Calculated properties

compound & symmetry & system & functional & remark & result & expt. \\
\hline
ScNbC$_{2}$ & R$\bar{3}$m, No. 166 & - & r2SCAN & - & modulus of elasticity in shear 175 GPa; modulus of elasticity in tension 421 GPa & - \\
HoZnIn & P6$_{3}$/mmc, No. 194 & - & r2SCAN & - & cell volume per atom 22.1 Å^3/atom & - \\
ZrTi$_{2}$C$_{3}$ & P$\bar{3}$m1, No. 164 & - & r2SCAN & - & net magnetic moment μ 0.00 μ_B/atom & - \\
Sr$_{3}$P$_{2}$ & I$\bar{4}$2d, No. 122 & germanium on the phosphorus site & the study of a defect (r2SCAN+rVV10, against HSE06's band edges) & - & ΔH$_{f}$ of the defect at E$_{F}$ = E$_{VBM}$ + E$_{g}$/2 in its most favorable growth limit 0.51 eV & - \\
Pb$_{2}$V$_{3}$O$_{9}$ & Cc, No. 9 & - & r2SCAN+U & - & ρ 6.17 g cm⁻³; decomposition energy (negative if stable) 5 meV per atom & - \\
Gd2RuGa4Sn2 & I4/mmm & - & r2SCAN & - & cell volume per atom 21.6 Å^3/atom & - \\
2H-LiNbS$_{2}$ & P6$_{3}$/mmc, No. 194 & - & r2SCAN & - & net magnetic moment μ 0.00 μ_B/atom & - \\
MgAs$_{2}$O$_{4}$(110) & P4$_{2}$/mbc, No. 135 & - & r2SCAN & - & surface energy σ 0.36 J m-2 & - \\
Zr$_{8}$C$_{4}$N$_{3}$ & C2/m, No. 12 & - & r2SCAN & - & cell volume per atom 13.5 Å^3/atom & - \\
AlSbO$_{4}$ & C2/m, No. 12 & - & r2SCAN & - & ρ 5.01 g cm⁻³; decomposition energy (negative if stable) 125 meV per atom; cohesive energy per atom 5.11 eV per atom & - \\
HfZr2Sb & I-4 & - & r2SCAN & - & incompressibility 116 GPa & - \\
Sr$_{2}$MnZrO$_{6}$ & Fm$\bar{3}$m, No. 225 & - & r2SCAN+U & - & cell volume per atom 12.4 Å^3/atom & - \\
YHf2N3 & P63/mmc & (10-14) surface & r2SCAN & - & surface energy σ 1.81 J m-2 & - \\
In$_{5}$As$_{3}$Se$_{3}$(110) & Pmm2, No. 25 & - & r2SCAN & on (110), next to In and Se & E$_{FS}$(H$_{2}$ dissociation, adjacent fragments, r²SCAN) 0.12 eV & - \\
ZrGeO$_{4}$ & F$\bar{4}$3m, No. 216 & - & r2SCAN & - & net magnetic moment μ 0.00 μ_B/atom & - \\
Mg$_{2}$GeO$_{4}$ & Fd$\bar{3}$m, No. 227 & - & r2SCAN+rVV10 & - & ρ 4.42 g cm⁻³; decomposition energy (negative if stable) -20 meV per atom; cohesive energy per atom 5.34 eV per atom & density = 4.389 g/cm³ (spinel, single crystal, 298 K) \\
Cu$_{5}$Si$_{2}$S$_{7}$ & Cc, No. 9 & - & r2SCAN & - & modulus of elasticity in shear 35 GPa; modulus of elasticity in tension 93 GPa & - \\
Er3CuSiS7 & P63 & (10-10) surface, atoms: as cut & r2SCAN+rVV10 & 4f levels left out & semi-local DFT ionization potential (IP) 5.59 eV; depth of the conduction band minimum below the vacuum level in semilocal DFT 3.46 eV & - \\
Ba$_{3}$Sc$_{2}$WO$_{9}$ & P$\bar{3}$m1, No. 164 & - & r2SCAN & - & cell volume per atom 14.0 Å^3/atom & - \\
Mo11FeSi24 & C2 & - & r2SCAN & - & heat of formation -0.39 eV per atom & - \\
GeAs$_{2}$Se$_{4}$ & R$\bar{3}$m, No. 166 & - & the study of doping limits (r2SCAN+rVV10, against HSE06's band edges) & - & n-type Fermi-level pinning position below the conduction band edge 0.95 eV; p-type doping limit above the VBM 0.36 eV & - \\
Ba4CaPdSi8B4O28 & Fmm2 & (010) surface & r2SCAN & perhaps lowered by a distortion & surface energy σ 1.17 J m-2 & - \\
V$_{5}$Al$_{2}$C$_{3}$(01$\bar{1}$5) & R$\bar{3}$m, No. 166 & - & r2SCAN & - & surface energy σ 2.39 J m-2 & - \\
MgAl$_{2}$O$_{4}$ spinel & Fd$\bar{3}$m, No. 227 & - & PBE0 & - & calculated E$_{g}$ (direct) 7.95 eV; ρ 3.59 g cm⁻³; decomposition energy (negative if stable) -46 meV per atom & density = 3.55 g/cm³ (spinel) \\
PtCuAl4 & P4/mmm & (100) surface & r2SCAN & - & surface energy σ 1.50 J m-2 & - \\
HgC2NH8Br3 & P21/m & - & r2SCAN+rVV10 & - & ρ 3.78 g cm⁻³; decomposition energy (negative if stable) 30 meV per atom; cohesive energy per atom 3.34 eV per atom & - \\
HgCd2Se2S & Cmc21 & (110) surface & r2SCAN+rVV10 & - & depth of the conduction band minimum below the vacuum level in semilocal DFT 5.17 eV; semi-local DFT ionization potential (IP) 5.82 eV & - \\
LiPd(0001) & P$\bar{6}$m2, No. 187 & slab: large & the study of adsorption in BEEF-vdW (on RPBE's structures) & - & BEEF-vdW ensemble spread of the S* binding energy 0.26 eV & - \\
LaIrIn4 & Pmma & - & r2SCAN & - & net magnetic moment μ 0.00 μ_B/atom & - \\
Th2Ni5B4 & C2/m & (001) surface, no spin & r2SCAN & - & surface energy σ 1.66 J m-2 & - \\
Ba6IrO2 & C2/c & - & r2SCAN+rVV10 & - & highest magnetic moment on any atom 0.02 μB; magnetisation μ$_{0M}$ 0.02 T; magnitude of the spin polarization at the Fermi level 10 % & - \\
Ca3CuAg & P21/m & (001) surface & r2SCAN+rVV10 & - & work function φ 2.84 eV & - \\